1. HfO2 in the antipolar Pbca structure with a cation-site Si doping level of 6.25%, clamped to the polar phase's (001) plane at -3% biaxial strain, in its own lowest orientation, one quasi-random Hf30Si2O64 cell: r²SCAN+rVV10 mean Bader charge on Si atoms 3.28 e, mean Bader charge on Hf atoms 2.73 e, mean Bader charge on O atoms -1.38 e
2. Si-doped tetragonal ZrO2 (P42/nmc) with 6.25% of the cation sites substituted, clamped to the polar phase's (111) plane at 0% biaxial strain, in its own lowest orientation, one quasi-random Zr30Si2O64 cell: r²SCAN+rVV10 mean Bader charge on Si atoms 3.30 e, mean Bader charge on Zr atoms 2.70 e, mean Bader charge on O atoms -1.37 e
3. tetragonal (P42/nmc) Hf0.5Zr0.5O2 with Si on 6.25% of the cation sites, clamped to the polar phase's (001) plane at -2% biaxial strain, in its own lowest orientation, one quasi-random Hf15Zr15Si2O64 cell: r²SCAN+rVV10 (remark: the tetragonal cell is distorted, and is tetragonal only on average) mean Bader charge on Si atoms 3.31 e, mean Bader charge on Hf atoms 2.73 e, mean Bader charge on Zr atoms 2.69 e, mean Bader charge on O atoms -1.37 e
4. tetragonal (P42/nmc) HfO2 with Si on 12.5% of the cation sites, with the dopants filling adjacent cation planes in turn, normal to the polar phase's c axis, stress-free, Hf28Si4O64 cell: r²SCAN+rVV10 (remark: the tetragonal cell is distorted, and is tetragonal only on average) mean Bader charge on Si atoms 3.31 e, mean Bader charge on Hf atoms 2.74 e, mean Bader charge on O atoms -1.41 e